melt-quenched amorphous InGaZnO₄ (quench rate 270 K/ps), O atom (neighbours Zn at 2.00 Å (which has 4 O), In at 2.10 Å (6 O), In at 2.22 Å (6 O), In at 2.22 Å (6 O)), pristine, quenched model 6; HSE06 ΔSCF on r2SCAN geometries (remark: not checked against measurements; a learned potential made the glass); O 1s XPS binding energy shift vs. the mean over O atoms in the defect-free film -0.37 eV